Calculated properties

compound	symmetry	theory	double refraction	real part of the refractive index
Bi3FeO6	Cmc21	HSE06, on the structure from r2SCAN, of the electrons alone, at long wavelengths	0.088	2.378
La2MgGeO6	R-3	HSE06, of the electrons alone, at long wavelengths	0.037	2.028